First-principles data

Q: What does r²SCAN + Boltzmann transport with a constant relaxation time give for cubic La$_{3}$Pt$_{3}$Bi$_{4}$ in I$\bar{4}$3d (r2SCAN-relaxed structure) (remark: this method missed its lab check on Hall coefficients for a constant mean free path; without dispersion, so weakly bound layers or chains may lie too far apart)?
A: The ordinary weak-field Hall coefficient at 295 K (negative if electron-like) is -19.8 ×10⁻¹⁰ m³/C.

Q: What does r²SCAN + Boltzmann transport with a constant mean free path give for tetragonal ScZn$_{12}$ in I4/mmm (r2SCAN-relaxed structure) (remark: this method missed its lab check; the mean Hall coefficient's sign depends on the scattering that is assumed; the bands' parts of the mean Hall coefficient nearly cancel, so unequal scattering could change even its sign)?
A: The ordinary weak-field Hall coefficient at 295 K (negative if electron-like) (field along a) is -0.870 ×10⁻¹⁰ m³/C, the ordinary weak-field Hall coefficient at 295 K (negative if electron-like) (field along c) is 4.38 ×10⁻¹⁰ m³/C and the ordinary weak-field Hall coefficient at 295 K (negative if electron-like) (averaged over directions) is 0.879 ×10⁻¹⁰ m³/C.

Task: estimate the r²SCAN + spin-orbit coupling + Boltzmann transport with a constant relaxation time result for rhombohedral Bi$_{3}$Se$_{4}$ in R$\bar{3}$m (r2SCAN-relaxed structure) (remark: the same calculation in r2SCAN missed its lab check on Hall coefficients for a constant mean free path; without dispersion, so weakly bound layers or chains may lie too far apart; so anisotropic that a polycrystal's value can lie far from the mean).
Answer: ordinary weak-field Hall coefficient at 295 K (negative if electron-like) (field along a) -13.2 ×10⁻¹⁰ m³/C, ordinary weak-field Hall coefficient at 295 K (negative if electron-like) (field along c) 3.97 ×10⁻¹⁰ m³/C and ordinary weak-field Hall coefficient at 295 K (negative if electron-like) (averaged over directions) -7.50 ×10⁻¹⁰ m³/C

Task: estimate the r²SCAN + Boltzmann transport with a constant relaxation time result for orthorhombic LaAu in Cmcm (structure optimized with r2SCAN, axes chosen so that b > c > a) (remark: this method missed its lab check on Hall coefficients for a constant mean free path; the mean Hall coefficient's sign depends on the scattering that is assumed).
Answer: ordinary weak-field Hall coefficient at 295 K (negative if electron-like) (field along a) -2.03 ×10⁻¹⁰ m³/C, ordinary weak-field Hall coefficient at 295 K (negative if electron-like) (field along b) -2.37 ×10⁻¹⁰ m³/C, ordinary weak-field Hall coefficient at 295 K (negative if electron-like) (field along c) -1.70 ×10⁻¹⁰ m³/C and ordinary weak-field Hall coefficient at 295 K (negative if electron-like) (averaged over directions) -2.03 ×10⁻¹⁰ m³/C

Task: estimate the HSE06 + Boltzmann transport with a constant mean free path result for θ-Ni2Si in P63/mmc (r2SCAN structure) (remark: the same calculation in r2SCAN missed its lab check; the lattice has imaginary phonons at 295 K in one or more functionals).
Answer: ordinary weak-field Hall coefficient at 295 K (negative if electron-like) (field along a) 0.643 ×10⁻¹⁰ m³/C, ordinary weak-field Hall coefficient at 295 K (negative if electron-like) (field along c) 1.32 ×10⁻¹⁰ m³/C and ordinary weak-field Hall coefficient at 295 K (negative if electron-like) (averaged over directions) 0.868 ×10⁻¹⁰ m³/C

Task: estimate the r²SCAN + Boltzmann transport with a constant relaxation time result for Tl in Fm-3m (r2SCAN structure) (remark: this method missed its lab check on Hall coefficients for a constant mean free path; the lattice has imaginary phonons at 295 K in one or more functionals).
Answer: ordinary weak-field Hall coefficient at 295 K (negative if electron-like) 0.086 ×10⁻¹⁰ m³/C

Q: What does r²SCAN + Boltzmann transport with electron-phonon scattering give for Ti6O in P-31m (remark: this method missed its lab check on Hall coefficients for a constant mean free path; so anisotropic that a polycrystal's value can lie far from the mean)?
A: The ordinary weak-field Hall coefficient at 295 K (negative if electron-like) (field along a) is -1.70 ×10⁻¹⁰ m³/C, the ordinary weak-field Hall coefficient at 295 K (negative if electron-like) (field along c) is 0.527 ×10⁻¹⁰ m³/C, the ordinary weak-field Hall coefficient at 295 K (negative if electron-like) (averaged over directions) is -0.957 ×10⁻¹⁰ m³/C and the phonon-limited Hall mobility at 295 K (from the means over directions) is 1.5 cm²/(V s).

Task: estimate the r²SCAN + spin-orbit coupling + Boltzmann transport with a constant relaxation time result for YNiAl in P-62m (r2SCAN structure) (remark: the same calculation in r2SCAN missed its lab check on Hall coefficients for a constant mean free path; a component's sign depends on the scattering that is assumed; so anisotropic that a polycrystal's value can lie far from the mean).
Answer: ordinary weak-field Hall coefficient at 295 K (negative if electron-like) (field along a) 2.17 ×10⁻¹⁰ m³/C, ordinary weak-field Hall coefficient at 295 K (negative if electron-like) (field along c) 0.578 ×10⁻¹⁰ m³/C and ordinary weak-field Hall coefficient at 295 K (negative if electron-like) (averaged over directions) 1.64 ×10⁻¹⁰ m³/C

Task: estimate the r²SCAN + spin-orbit coupling + Boltzmann transport with a constant mean free path result for Pt7Cu in Fm-3m (r2SCAN structure) (remark: the same calculation in r2SCAN missed its lab check; the mean Hall coefficient's sign depends on the scattering that is assumed).
Answer: ordinary weak-field Hall coefficient at 295 K (negative if electron-like) 0.064 ×10⁻¹⁰ m³/C

Q: What does r²SCAN + Boltzmann transport with electron-phonon scattering give for γ-TiCu in P4/nmm (remark: this method missed its lab check on Hall coefficients for a constant mean free path)?
A: The ordinary weak-field Hall coefficient at 295 K (negative if electron-like) (field along a) is 0.137 ×10⁻¹⁰ m³/C, the ordinary weak-field Hall coefficient at 295 K (negative if electron-like) (field along c) is 0.692 ×10⁻¹⁰ m³/C, the ordinary weak-field Hall coefficient at 295 K (negative if electron-like) (averaged over directions) is 0.322 ×10⁻¹⁰ m³/C and the phonon-limited Hall mobility at 295 K (from the means over directions) is 1.7 cm²/(V s).

Task: estimate the LAK + Boltzmann transport with a constant mean free path result for tetragonal Sc$_{2}$MgGa$_{2}$ in P4/mbm (r2SCAN-relaxed structure) (remark: the same calculation in r2SCAN missed its lab check).
Answer: ordinary weak-field Hall coefficient at 295 K (negative if electron-like) (field along a) 3.02 ×10⁻¹⁰ m³/C, ordinary weak-field Hall coefficient at 295 K (negative if electron-like) (field along c) -5.37 ×10⁻¹⁰ m³/C and ordinary weak-field Hall coefficient at 295 K (negative if electron-like) (averaged over directions) 0.227 ×10⁻¹⁰ m³/C

Q: What does r²SCAN + spin-orbit coupling + Boltzmann transport with a constant relaxation time give for orthorhombic K$_{3}$Au$_{5}$Pb in Imma (structure optimized with r2SCAN, axes chosen so that b > c > a) (remark: the same calculation in r2SCAN missed its lab check on Hall coefficients for a constant mean free path; a component's sign depends on the scattering that is assumed; so anisotropic that a polycrystal's value can lie far from the mean)?
A: The ordinary weak-field Hall coefficient at 295 K (negative if electron-like) (field along a) is -31.2 ×10⁻¹⁰ m³/C, the ordinary weak-field Hall coefficient at 295 K (negative if electron-like) (field along b) is 16.2 ×10⁻¹⁰ m³/C, the ordinary weak-field Hall coefficient at 295 K (negative if electron-like) (field along c) is -8.99 ×10⁻¹⁰ m³/C and the ordinary weak-field Hall coefficient at 295 K (negative if electron-like) (averaged over directions) is -8.01 ×10⁻¹⁰ m³/C.